Simulation summary

[PBEsol] TiAg2 [P6/mmm], (10-11) surface, 11.1 Å film: WF = 4.42 eV
[vdW-DF3-opt1] Ru5Cu3Ni [Imm2]: electronic DOS in a window of about ±0.4 eV centered on the Fermi energy = 0.968 states/eV per atom
[r2SCAN+rVV10] Sc3Zr5N8 [R-3m], C substituting for N (next to 3 Sc and 3 Zr), 1 in 16: substitution energy = 2.07 eV
[LDA] ordered GeSe0.125S0.375Te0.5, two-dimensional structure (remark: doubtful): ionization energy = 4.36 eV